First-principles data

AlBN$_{2}$ (space group R3m), at 5 gigapascals by HSE06 => computed direct band gap 5.207 eV
Rb$_{2}$ZnSnTe$_{4}$ (space group I$\bar{4}$2m), lattice fixed to that of Rb$_{2}$ZnGeTe$_{4}$ by OFR2 => computed direct band gap 1.164 eV